How well do first-principles methods describe RhAs2 (P21/c)?

Density. Calculations give 8.11 g/cm³ with r²SCANh, 7.85 g/cm³ with DFT (PBE), 8.01 g/cm³ with r2SCAN meta-GGA, 8.17 g/cm³ with HSE06 hybrid DFT, 8.1 g/cm³ with vdW-DF-cx, 8.108 g/cm³ with DFT (PBEsol) and 8.09 g/cm³ with r²SCAN+rVV10. Measurements give 8.15 g/cm³ (CoSb2 type, X-ray density, X-ray diffraction).

Band gap. Calculations give 0.71 eV with G0W0 with spin-orbit coupling, 0.46 eV with TASK, 0.43 eV with r²SCAN+rVV10, 0.91 eV with evGW0@r²SCAN, 0.26 eV with vdW-DF-cx, 0.81 eV with r²SCANh, 1.05 eV with GW (G₀W₀@HSE06), 0.27 eV with DFT (PBEsol), 0.32 eV with DFT-LDA, 0.43 eV with r2SCAN meta-GGA, 0.41 eV with mBJ, 0.37 eV with OFR2, 0.73 eV with HSE06 hybrid DFT and 0.23 eV with DFT (PBE). Experiment gives 1.15 eV (optical gap, 300 K, direct).